Simulation summary

hydroxylated bixbyite In₂O₃(111) substrate with 3.4 × 10¹⁴ bridging OH groups/cm², surface In atom (bonded to 5 O, and to N of the adsorbate; 1.6 Å below the adsorbate-free surface's top heavy atom) beside reacted Hf(NMe2)4 (turned into C8H25HfN4 (with H from the slab, on In and O)), coverage 0.56 per nm² by HSE06 ΔSCF on r2SCAN+rVV10 geometries (remark: its lab check passed, but had no case like this; other products may be lower) → core-level In 3d5/2 binding-energy shift (relative to the substrate's own line) 0.23 eV